Computed values

When 4H-SiC(0001):H (1 ML H on the top Si layer) after substitution of 9.2 H nm⁻² by Br (0.98 nm² cell) is calculated with r²SCAN+rVV10 (remark: a rebuilt layer, which a real surface needn't reach; from a provisional projection; on the hexagonally stacked one of this polytype's two terraces), the average Br–Si ICOHP of added Br bonded to 1 Si is -6.87 eV and the average covalent bond order ICOBI between Br and Si for newly added Br bonded to 1 Si is 0.92.